First-principles data

We ran r2SCAN+rVV10 on free-standing 2H-MoS$_2$ monolayer with Rh at the Mo site (remark: not checked against measurements) and found that its E$_{form}$ (neutral, vs. fcc Rh and bcc Mo) is 4.07 eV.